{"compound": "Ru(0001) (clean surface)", "system": "C atom (bonded to 3 H and Ga, and to Ru of the surface; one of 3 alike) of intact adsorbed GaMe3, adsorbed at a surface density of 0.99 × 10¹⁴ per cm²", "method": "r2SCAN+rVV10", "remark": "at best metastable, as a reacted form is lower", "smallest bond length d(C–H) [Å]": 1.09, "maximum C–H bond length [Å]": 1.11, "d(C–Ga) [Å]": 2.02, "distance from adsorbate C to the bonded surface Ru atom [Å]": 2.56, "height relative to the topmost heavy atom of the surface before adsorption [Å]": 2.6}
{"compound": "clean NiSi(010) surface (indexed in Pnma with b as the shortest axis)", "system": "C atom (in C4F6, which has no bond to the surface; bonded to F and 2 C; one of 2 alike) of reacted octafluorocyclobutane (split into C4F6 (with no bond to the surface) and 2 × F (on Si)), adsorbed at a surface density of 0.89 × 10¹⁴ per cm²", "method": "r2SCAN on r2SCAN+rVV10 geometries", "remark": "the thin slab distorts; the surface is metastable, as it has a lower form; other products may be lower", "ground-state Bader charge of C [e]": 0.64}
{"compound": "clean silicon (001) 2×1 surface under an equibiaxial in-plane strain of +3.0%", "system": "reaction Ga (adatom) + Si (top layer) → Ga (top layer) + Si (adatom) (an adatom's exchange into the top layer), in-plane supercell area 2.51 nm²", "method": "HSE06-D3(BJ)//r2SCAN+rVV10", "remark": "not checked against measurements; a bare dimer is flat rather than buckled in some state; on this stretched face a flat dimer may be lower", "barrier height [eV]": 1.50, "ΔE‡_rev [eV]": 1.47}
{"compound": "pair of neutral In and Pb atoms in vacuum", "system": "lowest electronic state found, classical scattering, repulsive part of the potential, vs. center-of-mass energy", "method": "scalar-relativistic Hartree-Fock", "remark": "not checked against measurements", "diffusion cross-section Q⁽¹⁾ at E = 100 eV [Å²]": 5.96, "diffusion cross-section Q⁽¹⁾ at E = 300 eV [Å²]": 3.95, "diffusion cross-section Q⁽¹⁾ at E = 1000 eV [Å²]": 2.28, "diffusion cross-section Q⁽¹⁾ at E = 3000 eV [Å²]": 1.27}
{"compound": "gas-phase reaction RhCp(CO)(OH2) → RhCp(OH2) + CO", "method": "PBE0-D3(BJ)", "reactant Rh-C distance to the leaving group [Å]": 1.812, "sum of Wiberg-Mayer bond orders to the leaving ligand": 1.23, "reciprocal of the compliance constant of the bond that breaks [N/m]": 364, "Q_Bader(L), L = leaving ligand, reactant geometry [e]": -0.27, "electronic bond dissociation energy without fragment relaxation [kJ/mol]": 253}
{"compound": "N on O's site in amorphous InGaZnO4 (cooled at 3 K/ps)", "system": "at an O site originally bonded to Zn at 1.97 Å, In at 2.10 Å, In at 2.27 Å, In at 2.45 Å", "method": "r2SCAN meta-GGA", "remark": "a learned potential made the glass; not checked against measurements, and a related check on crystals missed; a single hole may be bound too weakly; one site in one model", "(+/0) charge transition level below the CBM [eV]": 0.75, "(0/-) charge transition level below the CBM [eV]": 0.33, "(+/0) charge transition level above the VBM [eV]": 0.68, "(0/-) charge transition level above the VBM [eV]": 1.10}
{"compound": "Cu (copper)", "space_group": "Fm-3m", "system": "interstitial O at the coherent twin boundary on (111)", "method": "PBEsol on r2SCAN geometries", "remark": "not checked against measurements", "segregation energy for the most stable site in the planar fault, with negative values meaning binding [eV]": -0.142}
{"compound": "zinc-blende boron nitride", "system": "missing boron atom (V_B), charge -1, spin 1, about Cs symmetry, nucleus: B with 4 N at 1.49 to 1.58 Å, 3.06 Å from the atom with the most spin", "method": "HSE06 hybrid DFT", "¹¹B nuclear quadrupole coupling eQV_zz/h [MHz]": -0.86, "nuclear quadrupole coupling asymmetry η": 0.06, "atomic spin population (Voronoi partitioning) [electrons]": -0.007, "s-orbital spin population in the atom's PAW sphere [electrons]": -0.003, "PAW-sphere p spin population of the atom [electrons]": -0.008}